| compound | symmetry | case | functional | remark | result |
|---|---|---|---|---|---|
| Ga3AlP3Sb | Amm2 | - | DFT (PBEsol) | - | incompressibility 75 GPa |
| Ba2SrCaO4 | P2/m, No. 10 | +5.4% [100]/[010] shear strain | MS1 | - | calculated band gap 2.83 eV |
| V3Ni2 | I4/mmm, No. 139 | uniaxial [001] strain of +1% | PET-OMat-S (machine-learned potential) | - | volume 12.2 Å³/atom |
| NiCo2Ga3 | P4/mmm, No. 123 | - | DFT (PBEsol) | - | incompressibility 192 GPa |
| Ba3MgO | Pm-3m, No. 221 | - | DFT-LDA | - | formation enthalpy -1.19 eV atom⁻¹ |
| Fe2AlSi2 | P-3m1 | - | DFT (PBEsol) | - | incompressibility 192 GPa |
| Sc3BiSe4Te2 | Cm | - | r2SCAN+rVV10 | - | density ρ 5.572 g cm⁻³; mean nearest-neighbour distance 2.746 Å; lattice parameter a 19.70 Å; b-axis length 3.980 Å; c-axis lattice parameter 6.995 Å; conventional unit-cell parameter β 96.28 degrees |
| Cs2SrPb2Se2S2 | C2/m, No. 12 | - | DFT (PBEsol) | - | static dielectric constant 12.1 |
| In5P2Sb3 | I-4m2, No. 119 | - | PET-MAD-S 1.6 (machine-learned potential) | - | incompressibility 50 GPa |
| TaNbN2 | Pmma | - | HSE06 hybrid DFT | without LO-TO splitting | highest optical phonon frequency at Γ 702 cm^-1 |
| Sr5CaO6 | C2/m, No. 12 | - | DFT (PBEsol) | - | static dielectric constant 20.7 |
| MgAl2GeN4 | I-42m, No. 121 | biaxially strained by +1.5% in the (100) plane | PBEsol on HSE06 bands + spin-orbit coupling | doubtful | p-type carrier mobility at 300 K (orientational average) 33.96 cm² V⁻¹ s⁻¹; μh (strain-plane average, 300 K) 26.95 cm² V⁻¹ s⁻¹; hole mobility μh normal to the plane of strain at 300 K 47.99 cm² V⁻¹ s⁻¹ |